DFT results

compound & symmetry & case & method & result & observed \\
\hline
SnS$_2$ & I-42d, tetragonal & +1.2% biaxial strain in the (001) plane & GGA-PBE & lattice constant a 6.213 Å; lattice constant c 9.725 Å; density 3.235 g/cm³; mean distance to the nearest neighbour 2.435 Å; shortest distance from S to its first shell of neighbours 2.435 Å; longest distance from S to its first shell of neighbours 2.435 Å & unstrained SnS2 (α): density 4.5 g/cm³ \\
Ga$_2$B$_3$N$_3$P$_2$ & Cm, monoclinic & at 15 GPa & GGA-PBE & lattice constant a 9.639 Å; lattice constant b 3.027 Å; lattice constant c 7.442 Å; density 4.706 g/cm³; mean distance to the nearest neighbour 1.696 Å; shortest distance from N to its first shell of neighbours 1.503 Å & - \\